Computed values

r²SCAN+U, with Eu²⁺ and U = 5 eV gives Eu2PO3N (P21/m) an energy position of the first unoccupied 4f state from r²SCAN+U of 11.2 eV and an energy position of the topmost occupied 4f state from r²SCAN+U of 1.0 eV.
r²SCAN+U, with Eu²⁺ and U = 5 eV gives Eu3(PO4)2 (P-3, #147) an energy position of the first unoccupied 4f state from r²SCAN+U of 12.8 eV and an energy position of the topmost occupied 4f state from r²SCAN+U of 2.4 eV.
r²SCAN+U, with Eu²⁺ and U = 5 eV gives SrEu(CO3)2 (R-3) an energy position of the first unoccupied 4f state from r²SCAN+U of 12.8 eV and an energy position of the topmost occupied 4f state from r²SCAN+U of 2.2 eV.
r²SCAN+U, with Eu²⁺ and U = 5 eV predicts that Eu4Cl7F (Pmn21, #31) has an energy position of the first unoccupied 4f state from r²SCAN+U of 12.2 eV and an energy position of the topmost occupied 4f state from r²SCAN+U of 1.8 eV.
r²SCAN+U, with Eu²⁺ and U = 5 eV gives EuSO4 (R3m) an energy position of the first unoccupied 4f state from r²SCAN+U of 12.9 eV and an energy position of the topmost occupied 4f state from r²SCAN+U of 2.2 eV.
r²SCAN+U, with Eu²⁺ and U = 5 eV gives Eu2HfO4 (I4/mmm, #139) an energy position of the first unoccupied 4f state from r²SCAN+U of 12.6 eV and an energy position of the topmost occupied 4f state from r²SCAN+U of 1.9 eV.
r²SCAN+U, with Eu²⁺ and U = 5 eV gives EuZr(PO4)2 (C2/m, #12) an energy position of the first unoccupied 4f state from r²SCAN+U of 13.1 eV and an energy position of the topmost occupied 4f state from r²SCAN+U of 2.3 eV.
r²SCAN+U, with Eu²⁺ and U = 5 eV predicts that SrEu4O5 (I4/m, #87) has an energy position of the first unoccupied 4f state from r²SCAN+U of 12.6 eV and an energy position of the topmost occupied 4f state from r²SCAN+U of 2.3 eV.
r²SCAN+U, with Eu²⁺ and U = 5 eV gives CaEu2F6 (P-62m, #189) an energy position of the first unoccupied 4f state from r²SCAN+U of 15.2 eV and an energy position of the topmost occupied 4f state from r²SCAN+U of 4.3 eV.
r²SCAN+U, with Eu²⁺ and U = 5 eV gives EuIF (P4/nmm, #129) an energy position of the first unoccupied 4f state from r²SCAN+U of 11.5 eV and an energy position of the topmost occupied 4f state from r²SCAN+U of 0.9 eV.
r²SCAN+U, with Eu²⁺ and U = 5 eV gives Li2SrEuF6 (R32, #155) an energy position of the first unoccupied 4f state from r²SCAN+U of 14.9 eV and an energy position of the topmost occupied 4f state from r²SCAN+U of 3.9 eV.
r²SCAN+U, with Eu²⁺ and U = 5 eV predicts that Eu2BrF3 (P-3m1, #164) has an energy position of the first unoccupied 4f state from r²SCAN+U of 13.3 eV and an energy position of the topmost occupied 4f state from r²SCAN+U of 2.7 eV.
r²SCAN+U, with Eu²⁺ and U = 5 eV gives Eu2(CN2)F2 (I4/mmm, #139) an energy position of the first unoccupied 4f state from r²SCAN+U of 12.2 eV and an energy position of the topmost occupied 4f state from r²SCAN+U of 1.5 eV.
r²SCAN+U, with Eu²⁺ and U = 5 eV predicts that EuF2 (P63/mmc, #194) has an energy position of the first unoccupied 4f state from r²SCAN+U of 14.2 eV and an energy position of the topmost occupied 4f state from r²SCAN+U of 3.4 eV.
r²SCAN+U, with Eu²⁺ and U = 5 eV predicts that NaEuYF6 (P3, #143) has an energy position of the first unoccupied 4f state from r²SCAN+U of 15.7 eV and an energy position of the topmost occupied 4f state from r²SCAN+U of 4.8 eV.
r²SCAN+U, with Eu²⁺ and U = 5 eV gives SrEuH4 (P21/m) an energy position of the first unoccupied 4f state from r²SCAN+U of 11.3 eV and an energy position of the topmost occupied 4f state from r²SCAN+U of 1.0 eV.
r²SCAN+U, with Eu²⁺ and U = 5 eV gives EuHI (P4/nmm, #129) an energy position of the first unoccupied 4f state from r²SCAN+U of 10.7 eV and an energy position of the topmost occupied 4f state from r²SCAN+U of 0.4 eV.
r²SCAN+U, with Eu²⁺ and U = 5 eV predicts that EuAlSiN3 (Cc, #9) has an energy position of the first unoccupied 4f state from r²SCAN+U of 10.5 eV and an energy position of the topmost occupied 4f state from r²SCAN+U of 0.5 eV.
r²SCAN+U, with Eu²⁺ and U = 5 eV gives Ca3EuO4 (Pm-3m, #221) an energy position of the first unoccupied 4f state from r²SCAN+U of 13.0 eV and an energy position of the topmost occupied 4f state from r²SCAN+U of 2.5 eV.
r²SCAN+U, with Eu²⁺ and U = 5 eV predicts that SrEuMgH6 (P3m1, #156) has an energy position of the first unoccupied 4f state from r²SCAN+U of 9.7 eV and an energy position of the topmost occupied 4f state from r²SCAN+U of -0.6 eV.
r²SCAN+U, with Eu²⁺ and U = 5 eV predicts that EuB2O3F2 (P-3) has an energy position of the first unoccupied 4f state from r²SCAN+U of 14.0 eV and an energy position of the topmost occupied 4f state from r²SCAN+U of 3.2 eV.
r²SCAN+U, with Eu²⁺ and U = 5 eV gives EuHfO3 (Imma, #74) an energy position of the first unoccupied 4f state from r²SCAN+U of 13.0 eV and an energy position of the topmost occupied 4f state from r²SCAN+U of 2.2 eV.
r²SCAN+U, with Eu²⁺ and U = 5 eV gives SrEu2Cl6 (Immm, #71) an energy position of the first unoccupied 4f state from r²SCAN+U of 12.0 eV and an energy position of the topmost occupied 4f state from r²SCAN+U of 1.6 eV.
r²SCAN+U, with Eu²⁺ and U = 5 eV gives EuNi4Cu (P63/mmc, #194) an energy position of the first unoccupied 4f state from r²SCAN+U of 8.8 eV and an energy position of the topmost occupied 4f state from r²SCAN+U of -0.6 eV.